Simulation summary

| Formula | Symmetry | Functional | Shear modulus [GPa] | Young's modulus [GPa] |
|---|---|---|---|---|
| LiCuMgCrO4 | P2/m | r2SCAN+U | 105 | 262 |
| Cr3Ti3GeSiSb | P-6, No. 174 | r2SCAN | 83 | 203 |